DFT results

borophosphosilicate glass with three B and two P to 14 Si (modelled as Si28B6P4O75), reaction B-O + H2 → B-H + H-O of one molecule with one B-O bond, at one 1.37 Å bond picked for a low transition state, with the attacked B bonded to 3 O, and the leaving O to 1 B and 1 Si at an angle of 129° to the bond, at the transition state; r²SCAN+rVV10 (remark: the glass is a bond-switching model; the highest of 2 saddles); Bader charge on the attacked B atom 2.38 e; Bader charge of the leaving oxygen -1.53 e; Bader charge of the molecule's attacking hydrogen -0.53 e; Bader charge q(H) of the transferred atom 0.51 e